Computed values

At the PBE+D3(BJ) level, a freestanding sheet of BiSbSeTe2 (R3m) (N = 2 layers) (remark: doubtful) shows an E_vac − E_CBM of 4.6 eV.
According to DFT (PBEsol), ordered Zr0.5Ti0.5N (R-3m) has a length of lattice vector a of 3.101 angstrom and a c-axis lattice parameter of 30.40 angstrom.
According to PBEsol+D3(BJ), Al4SbAs2P (P-42m) has a harmonic average of the effective mass of holes over crystal directions of 0.207 m₀.
At the DFT (PBEsol) level, Ga2Al2As3P (Pm) shows a mean nearest-neighbour (NN) distance of arsenic for a coordination number of 4 of 2.449 angstrom and a mean nearest-neighbour (NN) distance of phosphorus for a coordination number of 4 of 2.383 angstrom.
According to DFT-LDA, ZrTiSnSe6 (Cm) has a N(E) within ~0.2 eV of EF of 0.265 states/eV per atom.
At the rev-vdW-DF2 level, ordered PbTe0.75Se0.25 (Pm-3m) (remark: doubtful: the gap is so narrow that the bands may be crossed or inverted) shows a calculated Eg of 0.1 eV.
At the rev-vdW-DF2 level, a sheet of WSSe (C2/m) (1 layer) shows an E_vac − E_CBM of 3.8 eV.
According to DFT (PBE), Mg2CdZn3O6 (C2) has an average electron effective mass of 0.21 m₀.
According to DFT (PBEsol), a (010) slab of Si2P2S (Cmc2_1) (6.3 Å slab) has an ionization potential (IP) of 5.0 eV.
At the HSE06@PBE level, a (010) slab of ordered In0.5Al0.5P (Pmc2_1) (20.8 Å slab) (remark: doubtful: the step to a band edge, which was taken from another method's bands, may not hold here) shows an ionization potential (IP) of 5.7 eV.
According to r2SCAN+D3(BJ), a neutral Al_Ga center in ordered Al0.5Ga0.5P (P-4m2) (32 atoms per supercell, pure elements as reference) (remark: doubtful: it includes the strain energy of another functional's geometry) has a formation energy E_f of -0.5 eV.
At the rev-vdW-DF2 level, a freestanding sheet of Sn2Ge2SSe3 (Pm) (1-layer slab) shows a formation energy per atom of -0.3 eV/atom.